Calculated properties

Compound	Space group	Case	Theory	Remark	Result
ordered AlAs₀.₂₅Sb₀.₇₅	P3m1	-1.5% uniaxial strain along [0001]	DFT-r2SCAN	without LO-TO splitting	ω_max(Γ) 364 cm⁻¹
Ag₂BeGeO₄	I4̄	-	HISS+SOC	-	effective mass of electrons 0.38 m_0
RbCsSbF₅	Amm2	+1.6% biaxial strain in the (100) plane	DSH	-	calculated smallest valence-to-conduction band gap at the same k-point 8.647 eV
W₅Ta₂Ti	I4/mmm	-	DFT-PBEsol	-	volume 16 A^3/atom
Pt3Cu	I4/mmm	on the lattice of Co3Cu	DFT-r2SCAN	without LO-TO splitting	ω_max(Γ) 360 cm⁻¹
ScOCl (scandium oxide chloride)	Pmmn	-	HSE12	-	calculated electronic band gap 6.5 eV
BiY₄AsO₄	Cmmm	-	DFT-HSE06	doubtful: the cell and its end members may not have kept one structure	energy of mixing ΔE_mix (reference states: Y₂BiO₂ and Y₂AsO₂, both in space group I4/mmm) 10.56 meV atom⁻¹
InAuNi	F4̄3m	-	PET-OMat-S (machine-learned potential)	-	modulus of rigidity (Hill average) 19.98 GPa; aggregate Young's modulus Y (VRH) 56.20 GPa; second-order elastic constant C11 128.2 GPa; second-order elastic constant C12 86.16 GPa; second-order elastic constant C44 19.30 GPa; ν_VRH 0.406
Mg₂CaSb₂	P3̄m1	+1.5% uniaxial strain along [11-20]	PET-OMat-S (machine-learned potential)	-	strain energy 1.237 meV atom⁻¹; σ (uniaxial, tension positive) 0.920 GPa
Zr₂YN₃	I4/mmm	+1% biaxial strain in the (001) plane	SevenNet-0 (machine-learned potential)	-	lowest zone-centre optic mode frequency (negative when imaginary) 124.8 cm⁻¹
SrPb2SnO	P4/mmm	-	LAK	doubtful	average DOS within approximately ±0.2 eV of the Fermi level 0.214 states/eV per atom
SrNiZnGa	R3m	-	MACE-MPA-0 (machine-learned potential)	-	bulk elastic modulus 46 GPa
ordered IrGa₀.₅Al₀.₅	P4/mmm	-	DFT-r2SCAN	without LO-TO splitting	ω_max(Γ) 371 cm⁻¹
D019 MoRh3	P63/mmc	-	rSCAN	-	average DOS within approximately ±0.4 eV of the Fermi level 0.803 states/eV per atom
ZnMn₂Au	I4̄m2	-	MACE-MPA-0 (machine-learned potential)	not the ground state	second-order elastic constant C44 54.16 GPa; ν_VRH 0.329; longitudinal wave velocity of the polycrystalline aggregate 3.803 km s⁻¹; aggregate shear-wave velocity VS 1.918 km s⁻¹; elastic-constant Debye temperature TD 260.1 K
Sn₂Si	Imma	-	DFT (LDA)	doubtful: it includes the strain energy of another functional's geometry	formation enthalpy 0.1 eV atom⁻¹